Relaxed structures from a DFT study of Mg substituting for Mo at the coincidence interface of tetragonal MoSi2(110) with Ti-terminated TiN(111)

They can include metastable forms and reference structures, such as a clean host or a free molecule. Learned potentials proposed many of the starting structures, and made any amorphous part.

A periodic cell (MgMo23N27Si48Ti36), relaxed in r2SCAN with the first 30 atoms held:
135
Lattice="9.0347 0 0 4.4959 7.8367 0 1.122 0.6498 23.1592" pbc="T T T"
N 4.575 0.824 18.735
N 7.619 0.826 18.731
N 10.599 6.022 18.735
N 1.582 0.815 18.808
N 3.077 3.427 18.798
N 6.093 3.426 18.796
N 9.101 3.43 18.808
N 4.576 6.045 18.796
N 7.597 6.046 18.795
Ti 10.593 7.781 19.708
Ti 4.598 2.538 19.904
Ti 7.581 2.529 19.942
Ti 9.111 5.201 19.949
Ti 12.098 5.189 19.904
Ti 7.618 7.779 19.949
Ti 13.574 7.781 19.942
Ti 10.602 2.553 20.034
Ti 6.102 5.18 20.008
Si 3.794 1.314 22.154
Si 8.425 1.292 22.162
Si 6.063 2.586 22.18
Si 10.635 5.101 22.154
Si 12.868 6.437 22.18
Si 8.304 6.455 22.191
Mo 10.596 7.782 22.228
Mo 3.839 3.869 22.322
Mo 8.341 3.868 22.303
Mo 6.079 7.775 22.303
Si 10.629 2.568 22.502
Si 6.068 5.16 22.481
Mo 3.842 1.247 1.342
Si 6.1 2.56 1.342
Si 8.345 3.866 1.341
Mo 10.601 5.178 1.342
Si 3.828 6.482 1.342
Si 8.356 6.486 1.291
Si 6.078 7.781 1.341
Si 10.588 7.779 1.286
Mo 8.342 1.245 1.383
Si 1.603 2.575 1.411
Si 3.809 3.853 1.402
Mo 6.103 5.181 1.38
Si 2.726 0.603 3.61
Si 7.226 0.6 3.617
Si 4.952 1.89 3.605
Si 9.463 1.896 3.624
Mo 2.701 3.212 3.628
Mo 7.219 3.21 3.627
Si 4.978 4.531 3.621
Si 9.485 4.532 3.61
Si 7.209 5.823 3.608
Si 11.71 5.822 3.605
Mo 4.948 7.132 3.627
Mo 9.466 7.13 3.612
Mo 8.346 1.25 5.886
Mo 3.829 1.256 5.878
Si 6.097 2.565 5.883
Si 10.623 2.568 5.88
Si 3.811 3.856 5.851
Si 8.329 3.863 5.884
Mo 6.084 5.173 5.877
Mo 10.6 5.166 5.878
Si 8.35 6.485 5.855
Si 12.863 6.481 5.883
Si 6.066 7.772 5.883
Si 10.569 7.77 5.874
Si 4.94 4.511 8.029
Si 7.234 0.606 8.103
Si 9.443 1.886 8.082
Mo 2.724 3.227 8.139
Si 7.227 5.835 8.125
Mo 9.446 7.12 8.115
Si 2.708 0.589 8.16
Si 4.95 1.909 8.175
Mo 7.197 3.228 8.179
Si 9.463 4.525 8.16
Si 11.724 5.814 8.174
Mo 4.951 7.107 8.179
Si 10.543 2.523 10.14
Mg 6.018 5.136 10.241
Si 10.582 7.778 10.183
Mo 8.336 1.244 10.334
Mo 3.829 1.227 10.365
Mo 10.576 5.179 10.366
Si 8.374 6.497 10.522
Si 6.128 2.427 10.559
Si 8.421 3.768 10.582
Si 12.76 6.577 10.561
Si 6.028 7.899 10.583
Si 3.561 3.71 10.671
Ti 10.641 2.576 12.635
Ti 10.581 7.774 12.67
Ti 4.603 2.579 12.764
Ti 7.601 2.579 12.795
Ti 9.082 5.168 12.763
Ti 12.134 5.175 12.764
Ti 7.574 7.772 12.762
Ti 13.626 7.777 12.796
Ti 6.102 5.181 12.89
N 3.087 1.69 13.894
N 6.102 1.692 13.895
N 9.122 1.697 13.896
N 4.594 4.306 13.925
N 7.6 4.303 13.935
N 10.609 4.302 13.893
N 6.087 6.916 13.935
N 9.091 6.912 13.893
N 12.112 6.916 13.896
Ti 1.582 0.821 15.101
Ti 4.609 0.813 15.062
Ti 7.596 0.813 15.078
Ti 3.089 3.435 15.092
Ti 6.094 3.428 15.134
Ti 9.107 3.428 15.101
Ti 4.579 6.044 15.134
Ti 7.598 6.047 15.13
Ti 10.606 6.058 15.063
N 4.574 2.563 16.34
N 7.619 2.564 16.345
N 10.613 2.56 16.341
N 9.105 5.158 16.342
N 12.107 5.157 16.34
N 7.578 7.795 16.342
N 10.596 7.783 16.305
N 13.624 7.797 16.345
N 6.093 5.175 16.378
Ti 6.101 1.705 17.542
Ti 9.077 6.903 17.543
Ti 12.122 6.909 17.542
Ti 3.087 1.69 17.582
Ti 9.107 1.687 17.594
Ti 4.595 4.307 17.62
Ti 7.589 4.301 17.634
Ti 10.61 4.302 17.581
Ti 6.08 6.907 17.634

A periodic cell (MgMo23N27Si48Ti36), relaxed in r2SCAN with the first 30 atoms held:
135
Lattice="9.0347 0 0 4.4959 7.8367 0 1.122 0.6498 23.1592" pbc="T T T"
N 4.575 0.824 18.735
N 7.619 0.826 18.731
N 10.599 6.022 18.735
N 1.582 0.815 18.808
N 3.077 3.427 18.798
N 6.093 3.426 18.796
N 9.101 3.43 18.808
N 4.576 6.045 18.796
N 7.597 6.046 18.795
Ti 10.593 7.781 19.708
Ti 4.598 2.538 19.904
Ti 7.581 2.529 19.942
Ti 9.111 5.201 19.949
Ti 12.098 5.189 19.904
Ti 7.618 7.779 19.949
Ti 13.574 7.781 19.942
Ti 10.602 2.553 20.034
Ti 6.102 5.18 20.008
Si 3.794 1.314 22.154
Si 8.425 1.292 22.162
Si 6.063 2.586 22.18
Si 10.635 5.101 22.154
Si 12.868 6.437 22.18
Si 8.304 6.455 22.191
Mo 10.596 7.782 22.228
Mo 3.839 3.869 22.322
Mo 8.341 3.868 22.303
Mo 6.079 7.775 22.303
Si 10.629 2.568 22.502
Si 6.068 5.16 22.481
Mo 3.846 1.246 1.345
Si 6.102 2.559 1.344
Si 8.347 3.864 1.341
Mo 10.605 5.176 1.344
Si 3.834 6.481 1.342
Si 8.359 6.485 1.294
Si 6.083 7.778 1.343
Si 10.59 7.777 1.288
Mo 8.346 1.244 1.384
Si 1.609 2.573 1.413
Si 3.815 3.851 1.405
Mo 6.107 5.179 1.383
Si 2.735 0.598 3.614
Si 7.234 0.598 3.618
Si 4.96 1.888 3.612
Si 9.472 1.892 3.624
Mo 2.712 3.207 3.636
Mo 7.226 3.207 3.63
Si 4.986 4.527 3.635
Si 9.491 4.529 3.6
Si 7.212 5.818 3.63
Si 11.719 5.819 3.599
Mo 4.957 7.129 3.63
Mo 9.471 7.128 3.618
Mo 3.844 1.248 5.909
Mo 8.36 1.245 5.88
Si 6.113 2.57 5.896
Si 10.629 2.558 5.871
Si 3.84 3.859 5.881
Si 8.331 3.854 5.877
Mo 6.094 5.167 5.899
Mo 10.61 5.164 5.872
Si 8.352 6.475 5.873
Si 12.889 6.477 5.875
Si 6.072 7.76 5.894
Si 10.585 7.77 5.863
Si 7.254 0.611 8.105
Si 9.466 1.874 8.096
Mo 2.719 3.218 8.136
Si 9.484 4.503 8.075
Si 11.738 5.823 8.062
Mo 9.468 7.108 8.143
Si 2.712 0.583 8.164
Si 4.978 1.908 8.164
Mo 7.244 3.227 8.182
Si 4.971 4.513 8.222
Si 7.215 5.813 8.215
Mo 4.941 7.098 8.188
Si 10.619 2.451 10.172
Si 10.587 7.907 10.194
Mo 8.356 1.241 10.333
Mo 3.845 1.245 10.353
Mo 6.1 5.158 10.432
Mg 10.609 5.197 10.389
Si 6.125 2.543 10.524
Si 3.799 3.781 10.513
Si 8.34 6.53 10.495
Si 8.349 3.76 10.559
Si 12.933 6.542 10.55
Si 6.06 7.83 10.55
Ti 10.623 2.553 12.639
Ti 9.017 5.186 12.712
Ti 12.194 5.18 12.712
Ti 7.575 7.765 12.748
Ti 10.582 7.778 12.666
Ti 4.61 2.581 12.754
Ti 7.575 2.578 12.79
Ti 13.633 7.778 12.79
Ti 6.089 5.183 12.97
N 10.607 4.298 13.832
N 3.088 1.69 13.878
N 6.088 1.679 13.891
N 9.105 1.698 13.886
N 4.567 4.299 13.945
N 7.608 4.297 13.948
N 6.085 6.934 13.948
N 9.091 6.913 13.887
N 12.105 6.92 13.884
Ti 10.605 6.033 15.029
Ti 1.578 0.825 15.101
Ti 4.596 0.816 15.061
Ti 7.595 0.813 15.072
Ti 3.076 3.441 15.08
Ti 6.085 3.424 15.141
Ti 9.104 3.439 15.09
Ti 4.558 6.048 15.137
Ti 7.607 6.053 15.139
N 4.567 2.562 16.337
N 7.619 2.562 16.34
N 10.61 2.564 16.341
N 9.108 5.16 16.334
N 12.098 5.158 16.334
N 7.576 7.8 16.343
N 10.594 7.78 16.3
N 13.618 7.801 16.344
N 6.09 5.175 16.385
Ti 6.1 1.705 17.548
Ti 9.079 6.9 17.543
Ti 12.119 6.908 17.541
Ti 3.087 1.689 17.581
Ti 9.105 1.686 17.591
Ti 4.59 4.304 17.618
Ti 7.59 4.298 17.632
Ti 10.609 4.303 17.575
Ti 6.08 6.909 17.635

A periodic cell (MgMo23N27Si48Ti36), relaxed in r2SCAN with the first 30 atoms held:
135
Lattice="9.0347 0 0 4.4959 7.8367 0 1.122 0.6498 23.1592" pbc="T T T"
N 4.575 0.824 18.735
N 7.619 0.826 18.731
N 10.599 6.022 18.735
N 1.582 0.815 18.808
N 3.077 3.427 18.798
N 6.093 3.426 18.796
N 9.101 3.43 18.808
N 4.576 6.045 18.796
N 7.597 6.046 18.795
Ti 10.593 7.781 19.708
Ti 4.598 2.538 19.904
Ti 7.581 2.529 19.942
Ti 9.111 5.201 19.949
Ti 12.098 5.189 19.904
Ti 7.618 7.779 19.949
Ti 13.574 7.781 19.942
Ti 10.602 2.553 20.034
Ti 6.102 5.18 20.008
Si 3.794 1.314 22.154
Si 8.425 1.292 22.162
Si 6.063 2.586 22.18
Si 10.635 5.101 22.154
Si 12.868 6.437 22.18
Si 8.304 6.455 22.191
Mo 10.596 7.782 22.228
Mo 3.839 3.869 22.322
Mo 8.341 3.868 22.303
Mo 6.079 7.775 22.303
Si 10.629 2.568 22.502
Si 6.068 5.16 22.481
Mo 3.847 1.251 1.342
Si 6.104 2.563 1.347
Si 8.349 3.87 1.345
Mo 10.606 5.18 1.342
Si 3.833 6.484 1.347
Si 8.36 6.488 1.297
Si 6.083 7.782 1.345
Si 10.592 7.781 1.29
Mo 8.346 1.248 1.385
Si 1.608 2.578 1.415
Si 3.816 3.856 1.408
Mo 6.108 5.184 1.381
Si 2.736 0.607 3.613
Si 7.238 0.607 3.625
Si 4.962 1.897 3.611
Si 9.472 1.901 3.63
Mo 2.713 3.218 3.632
Mo 7.227 3.219 3.629
Si 4.988 4.536 3.637
Si 9.494 4.538 3.613
Si 7.214 5.826 3.63
Si 11.72 5.827 3.611
Mo 4.959 7.134 3.629
Mo 9.474 7.135 3.613
Mo 3.846 1.261 5.878
Mo 8.362 1.259 5.883
Si 6.115 2.576 5.891
Si 10.638 2.576 5.88
Si 3.84 3.872 5.879
Si 8.342 3.867 5.89
Mo 6.097 5.179 5.912
Mo 10.613 5.177 5.878
Si 8.355 6.487 5.869
Si 12.882 6.49 5.891
Si 6.075 7.78 5.889
Si 10.582 7.777 5.87
Si 7.236 0.607 8.105
Si 9.486 1.91 8.099
Mo 2.736 3.233 8.113
Mo 9.455 7.124 8.11
Si 2.723 0.612 8.153
Si 4.976 1.908 8.155
Mo 7.233 3.22 8.187
Si 4.975 4.53 8.21
Si 9.491 4.526 8.154
Si 7.218 5.829 8.203
Si 11.737 5.835 8.155
Mo 4.962 7.14 8.187
Si 10.656 2.588 10.154
Si 10.56 7.766 10.172
Mg 8.345 1.247 10.425
Mo 3.852 1.257 10.354
Mo 6.105 5.184 10.425
Mo 10.614 5.184 10.354
Si 6.09 2.614 10.52
Si 3.773 3.832 10.524
Si 8.362 3.873 10.53
Si 12.905 6.45 10.521
Si 8.394 6.508 10.498
Si 6.092 7.794 10.529
Ti 10.634 2.573 12.627
Ti 4.594 2.578 12.745
Ti 9.067 5.182 12.738
Ti 12.129 5.167 12.745
Ti 7.578 7.751 12.736
Ti 10.584 7.776 12.654
Ti 7.553 2.612 12.781
Ti 13.63 7.719 12.781
Ti 6.08 5.167 12.966
N 9.116 1.693 13.835
N 3.083 1.685 13.871
N 6.079 1.682 13.886
N 4.56 4.287 13.945
N 7.61 4.298 13.944
N 10.602 4.301 13.871
N 6.086 6.928 13.943
N 9.097 6.915 13.884
N 12.091 6.902 13.886
Ti 7.601 0.817 15.046
Ti 1.567 0.818 15.092
Ti 4.598 0.819 15.056
Ti 3.071 3.425 15.091
Ti 6.088 3.413 15.134
Ti 9.097 3.417 15.091
Ti 4.562 6.047 15.134
Ti 7.594 6.045 15.142
Ti 10.605 6.046 15.056
N 4.568 2.557 16.34
N 7.615 2.557 16.338
N 10.607 2.556 16.34
N 9.104 5.154 16.337
N 12.098 5.155 16.34
N 7.573 7.798 16.337
N 10.591 7.78 16.298
N 13.614 7.798 16.339
N 6.088 5.172 16.382
Ti 6.102 1.702 17.541
Ti 9.074 6.901 17.545
Ti 12.119 6.911 17.54
Ti 3.084 1.687 17.58
Ti 9.105 1.685 17.585
Ti 4.591 4.305 17.62
Ti 7.591 4.3 17.633
Ti 10.606 4.3 17.579
Ti 6.08 6.909 17.633

A periodic cell (MgMo23N27Si48Ti36), relaxed in r2SCAN with the first 30 atoms held:
135
Lattice="9.0347 0 0 4.4959 7.8367 0 1.122 0.6498 23.1592" pbc="T T T"
N 4.575 0.824 18.735
N 7.619 0.826 18.731
N 10.599 6.022 18.735
N 1.582 0.815 18.808
N 3.077 3.427 18.798
N 6.093 3.426 18.796
N 9.101 3.43 18.808
N 4.576 6.045 18.796
N 7.597 6.046 18.795
Ti 10.593 7.781 19.708
Ti 4.598 2.538 19.904
Ti 7.581 2.529 19.942
Ti 9.111 5.201 19.949
Ti 12.098 5.189 19.904
Ti 7.618 7.779 19.949
Ti 13.574 7.781 19.942
Ti 10.602 2.553 20.034
Ti 6.102 5.18 20.008
Si 3.794 1.314 22.154
Si 8.425 1.292 22.162
Si 6.063 2.586 22.18
Si 10.635 5.101 22.154
Si 12.868 6.437 22.18
Si 8.304 6.455 22.191
Mo 10.596 7.782 22.228
Mo 3.839 3.869 22.322
Mo 8.341 3.868 22.303
Mo 6.079 7.775 22.303
Si 10.629 2.568 22.502
Si 6.068 5.16 22.481
Mo 3.845 1.251 1.34
Si 6.101 2.564 1.34
Si 8.347 3.87 1.339
Mo 10.603 5.18 1.34
Si 3.83 6.485 1.335
Si 8.357 6.488 1.29
Si 6.081 7.782 1.334
Si 10.589 7.781 1.283
Mo 8.342 1.252 1.382
Si 1.607 2.579 1.408
Si 3.813 3.857 1.401
Mo 6.107 5.18 1.38
Si 2.732 0.609 3.601
Si 7.227 0.603 3.606
Si 4.956 1.897 3.604
Si 9.472 1.904 3.611
Mo 2.709 3.219 3.624
Mo 7.222 3.22 3.642
Si 4.979 4.537 3.624
Si 9.49 4.539 3.607
Si 7.211 5.83 3.617
Si 11.714 5.827 3.599
Mo 4.954 7.136 3.606
Mo 9.469 7.135 3.606
Si 12.876 6.496 5.843
Si 6.063 7.782 5.842
Mo 3.84 1.26 5.869
Mo 8.355 1.259 5.862
Si 6.096 2.578 5.888
Si 10.629 2.568 5.862
Si 3.833 3.881 5.869
Si 8.339 3.878 5.886
Mo 6.083 5.19 5.899
Mo 10.607 5.176 5.87
Si 8.342 6.492 5.859
Si 10.583 7.774 5.853
Si 2.764 0.621 8.13
Si 7.217 0.66 8.081
Si 9.437 1.947 8.072
Mo 2.72 3.219 8.117
Si 11.694 5.797 8.136
Mo 9.464 7.125 8.118
Si 4.96 1.898 8.159
Mo 7.222 3.22 8.158
Si 4.984 4.461 8.214
Si 9.493 4.526 8.161
Si 7.259 5.778 8.208
Mg 4.968 7.119 8.281
Si 10.599 2.513 10.156
Si 10.646 7.772 10.182
Mo 8.363 1.231 10.325
Mo 3.846 1.241 10.363
Mo 6.085 5.186 10.406
Mo 10.615 5.176 10.365
Si 6.119 2.518 10.496
Si 3.751 3.821 10.537
Si 8.415 3.804 10.521
Si 8.383 6.507 10.504
Si 12.839 6.509 10.664
Si 6.066 7.877 10.689
Ti 10.627 2.554 12.629
Ti 4.608 2.576 12.74
Ti 9.074 5.17 12.74
Ti 10.599 7.762 12.662
Ti 7.584 2.583 12.767
Ti 12.138 5.161 12.778
Ti 7.587 7.755 12.776
Ti 13.614 7.773 12.837
Ti 6.085 5.179 12.947
N 3.091 1.685 13.881
N 6.097 1.686 13.888
N 9.108 1.696 13.89
N 4.574 4.288 13.945
N 7.612 4.29 13.934
N 10.601 4.296 13.878
N 9.101 6.901 13.901
N 12.1 6.903 13.925
N 6.087 6.928 13.961
Ti 1.584 0.819 15.119
Ti 4.603 0.814 15.055
Ti 7.592 0.816 15.079
Ti 3.085 3.422 15.098
Ti 6.088 3.421 15.13
Ti 9.101 3.421 15.099
Ti 4.569 6.04 15.148
Ti 7.6 6.043 15.138
Ti 10.601 6.043 15.063
N 4.573 2.557 16.34
N 7.617 2.561 16.344
N 10.611 2.559 16.346
N 9.105 5.153 16.344
N 12.102 5.151 16.346
N 7.579 7.794 16.345
N 10.593 7.78 16.306
N 6.092 5.169 16.384
N 13.619 7.798 16.351
Ti 6.1 1.705 17.543
Ti 9.077 6.903 17.547
Ti 12.121 6.907 17.549
Ti 3.086 1.688 17.583
Ti 9.109 1.687 17.594
Ti 4.594 4.304 17.622
Ti 7.59 4.298 17.633
Ti 10.608 4.298 17.582
Ti 6.08 6.907 17.638

A periodic cell (MgMo23N27Si48Ti36), relaxed in r2SCAN with the first 30 atoms held:
135
Lattice="9.0347 0 0 4.4959 7.8367 0 1.122 0.6498 23.1592" pbc="T T T"
N 4.575 0.824 18.735
N 7.619 0.826 18.731
N 10.599 6.022 18.735
N 1.582 0.815 18.808
N 3.077 3.427 18.798
N 6.093 3.426 18.796
N 9.101 3.43 18.808
N 4.576 6.045 18.796
N 7.597 6.046 18.795
Ti 10.593 7.781 19.708
Ti 4.598 2.538 19.904
Ti 7.581 2.529 19.942
Ti 9.111 5.201 19.949
Ti 12.098 5.189 19.904
Ti 7.618 7.779 19.949
Ti 13.574 7.781 19.942
Ti 10.602 2.553 20.034
Ti 6.102 5.18 20.008
Si 3.794 1.314 22.154
Si 8.425 1.292 22.162
Si 6.063 2.586 22.18
Si 10.635 5.101 22.154
Si 12.868 6.437 22.18
Si 8.304 6.455 22.191
Mo 10.596 7.782 22.228
Mo 3.839 3.869 22.322
Mo 8.341 3.868 22.303
Mo 6.079 7.775 22.303
Si 10.629 2.568 22.502
Si 6.068 5.16 22.481
Mo 3.845 1.253 1.344
Si 6.103 2.563 1.34
Si 8.349 3.868 1.338
Mo 10.608 5.175 1.344
Si 3.833 6.482 1.34
Si 8.359 6.487 1.285
Si 6.082 7.782 1.338
Si 10.592 7.78 1.277
Mo 8.347 1.247 1.383
Si 1.609 2.577 1.413
Si 3.814 3.854 1.406
Mo 6.106 5.182 1.38
Si 2.731 0.601 3.603
Si 7.241 0.606 3.607
Si 4.965 1.896 3.601
Si 9.471 1.898 3.627
Mo 7.228 3.214 3.622
Si 4.987 4.533 3.636
Si 9.488 4.533 3.603
Si 7.206 5.819 3.611
Si 11.723 5.827 3.601
Mo 4.958 7.133 3.622
Mo 9.473 7.132 3.591
Mo 2.712 3.216 3.652
Si 8.345 6.478 5.789
Si 10.594 7.781 5.801
Mo 3.852 1.248 5.887
Mo 8.357 1.253 5.87
Si 6.113 2.569 5.886
Si 10.624 2.566 5.882
Si 3.846 3.873 5.888
Si 8.338 3.872 5.888
Mo 6.098 5.177 5.889
Mo 10.607 5.184 5.886
Si 12.879 6.487 5.886
Si 6.081 7.769 5.887
Si 7.276 0.627 8.119
Si 9.452 1.887 8.096
Mo 2.723 3.223 8.125
Mg 9.423 7.104 8.095
Si 2.676 0.646 8.166
Si 4.954 1.959 8.16
Mo 7.218 3.212 8.163
Si 4.981 4.53 8.225
Si 9.499 4.464 8.167
Si 7.166 5.796 8.217
Si 11.772 5.787 8.159
Mo 4.951 7.127 8.163
Si 10.593 2.547 10.176
Si 10.613 7.792 10.215
Mo 3.863 1.232 10.342
Mo 10.598 5.202 10.343
Mo 8.356 1.252 10.351
Mo 6.098 5.177 10.446
Si 6.129 2.524 10.518
Si 3.77 3.829 10.518
Si 12.847 6.525 10.519
Si 8.402 3.817 10.551
Si 8.393 6.506 10.601
Si 6.065 7.851 10.55
Ti 10.613 2.56 12.638
Ti 4.602 2.588 12.741
Ti 12.142 5.168 12.741
Ti 10.576 7.772 12.684
Ti 7.585 2.577 12.783
Ti 9.06 5.174 12.767
Ti 7.569 7.749 12.767
Ti 13.616 7.762 12.783
Ti 6.087 5.172 12.97
N 3.085 1.691 13.87
N 6.09 1.69 13.892
N 9.108 1.688 13.884
N 4.565 4.289 13.944
N 7.606 4.29 13.95
N 10.609 4.3 13.87
N 6.079 6.928 13.95
N 9.085 6.907 13.909
N 12.104 6.906 13.892
Ti 1.578 0.816 15.105
Ti 4.598 0.818 15.06
Ti 7.596 0.813 15.064
Ti 3.076 3.428 15.091
Ti 6.086 3.414 15.14
Ti 9.101 3.427 15.104
Ti 4.563 6.045 15.14
Ti 7.6 6.048 15.146
Ti 10.605 6.045 15.059
N 4.568 2.559 16.342
N 7.617 2.558 16.343
N 10.61 2.558 16.344
N 9.106 5.154 16.344
N 12.1 5.153 16.342
N 7.574 7.798 16.345
N 10.593 7.781 16.304
N 13.616 7.798 16.344
N 6.088 5.171 16.387
Ti 6.099 1.703 17.544
Ti 9.074 6.901 17.547
Ti 12.119 6.908 17.543
Ti 3.085 1.689 17.583
Ti 9.105 1.686 17.59
Ti 4.591 4.304 17.619
Ti 7.588 4.299 17.636
Ti 10.608 4.3 17.583
Ti 6.078 6.907 17.636

A periodic cell (MgMo23N27Si48Ti36), relaxed in r2SCAN with the first 30 atoms held:
135
Lattice="9.0347 0 0 4.4959 7.8367 0 1.122 0.6498 23.1592" pbc="T T T"
N 4.575 0.824 18.735
N 7.619 0.826 18.731
N 10.599 6.022 18.735
N 1.582 0.815 18.808
N 3.077 3.427 18.798
N 6.093 3.426 18.796
N 9.101 3.43 18.808
N 4.576 6.045 18.796
N 7.597 6.046 18.795
Ti 10.593 7.781 19.708
Ti 4.598 2.538 19.904
Ti 7.581 2.529 19.942
Ti 9.111 5.201 19.949
Ti 12.098 5.189 19.904
Ti 7.618 7.779 19.949
Ti 13.574 7.781 19.942
Ti 10.602 2.553 20.034
Ti 6.102 5.18 20.008
Si 3.794 1.314 22.154
Si 8.425 1.292 22.162
Si 6.063 2.586 22.18
Si 10.635 5.101 22.154
Si 12.868 6.437 22.18
Si 8.304 6.455 22.191
Mo 10.596 7.782 22.228
Mo 3.839 3.869 22.322
Mo 8.341 3.868 22.303
Mo 6.079 7.775 22.303
Si 10.629 2.568 22.502
Si 6.068 5.16 22.481
Mo 3.846 1.244 1.344
Si 6.101 2.56 1.34
Si 8.346 3.867 1.339
Mo 10.601 5.181 1.345
Si 3.83 6.482 1.34
Si 8.358 6.486 1.292
Si 6.081 7.779 1.339
Si 10.589 7.778 1.286
Mo 8.343 1.244 1.383
Si 1.606 2.576 1.403
Si 3.812 3.853 1.396
Mo 6.106 5.182 1.38
Si 2.726 0.6 3.604
Si 7.232 0.601 3.622
Si 4.96 1.894 3.602
Si 9.462 1.893 3.612
Mo 2.707 3.213 3.612
Mo 7.222 3.211 3.622
Si 4.988 4.534 3.618
Si 9.485 4.53 3.604
Si 7.208 5.82 3.629
Si 11.719 5.824 3.602
Mo 4.952 7.13 3.622
Mo 9.468 7.129 3.636
Si 10.614 2.56 5.811
Si 3.846 3.872 5.802
Mo 3.831 1.262 5.887
Mo 8.357 1.252 5.871
Si 6.101 2.574 5.888
Si 8.336 3.858 5.884
Mo 6.088 5.171 5.888
Mo 10.609 5.158 5.888
Si 8.341 6.476 5.879
Si 12.877 6.474 5.888
Si 6.067 7.774 5.884
Si 10.585 7.775 5.873
Si 7.259 0.616 8.105
Si 9.436 1.877 8.112
Mg 2.761 3.244 8.088
Mo 9.454 7.121 8.127
Si 2.73 0.545 8.16
Si 5.008 1.858 8.167
Mo 7.229 3.216 8.163
Si 5.014 4.549 8.209
Si 9.439 4.56 8.16
Si 7.197 5.813 8.221
Si 11.712 5.883 8.167
Mo 4.96 7.133 8.164
Si 10.594 2.548 10.177
Si 10.615 7.793 10.199
Mo 3.83 1.265 10.342
Mo 10.611 5.156 10.342
Mo 8.341 1.243 10.354
Mo 6.074 5.162 10.446
Si 6.105 2.533 10.524
Si 8.397 3.793 10.546
Si 8.369 6.492 10.494
Si 12.843 6.499 10.524
Si 6.042 7.858 10.546
Si 3.732 3.807 10.633
Ti 10.626 2.568 12.648
Ti 9.062 5.176 12.739
Ti 7.572 7.751 12.739
Ti 10.586 7.778 12.665
Ti 4.609 2.587 12.77
Ti 7.589 2.579 12.783
Ti 12.144 5.175 12.77
Ti 13.62 7.765 12.783
Ti 6.088 5.173 12.971
N 3.089 1.684 13.877
N 6.101 1.686 13.897
N 9.113 1.691 13.881
N 7.613 4.294 13.947
N 10.605 4.306 13.877
N 6.086 6.933 13.946
N 9.089 6.91 13.891
N 12.105 6.918 13.897
N 4.569 4.292 13.956
Ti 1.583 0.818 15.102
Ti 4.599 0.816 15.055
Ti 7.599 0.815 15.066
Ti 3.081 3.43 15.101
Ti 6.09 3.418 15.144
Ti 9.105 3.431 15.101
Ti 4.569 6.046 15.144
Ti 10.603 6.047 15.055
Ti 7.605 6.051 15.137
N 4.571 2.559 16.343
N 7.62 2.56 16.345
N 10.61 2.558 16.344
N 9.107 5.157 16.342
N 12.101 5.156 16.343
N 7.577 7.797 16.342
N 10.594 7.782 16.304
N 13.62 7.8 16.345
N 6.092 5.174 16.386
Ti 6.101 1.704 17.546
Ti 9.076 6.902 17.546
Ti 12.121 6.909 17.545
Ti 3.086 1.689 17.582
Ti 9.106 1.687 17.591
Ti 4.592 4.305 17.623
Ti 7.59 4.3 17.635
Ti 10.608 4.301 17.582
Ti 6.08 6.908 17.635
